MoAu (Pmmn) by r²SCAN -> density 14.66 g/cm³, mean distance to the nearest neighbour 2.735 Å, lattice constant a 3.326 Å, lattice constant b 3.327 Å, mean distance from the Mo site to its 12 nearest neighbours 2.897 Å
NiYSe (Amm2) by r²SCAN -> density 6.943 g/cm³, mean distance to the nearest neighbour 2.545 Å, lattice constant a 3.930 Å, lattice constant b 3.989 Å, lattice constant c 6.913 Å, mean distance from the Y site to its 4 nearest neighbours 3.027 Å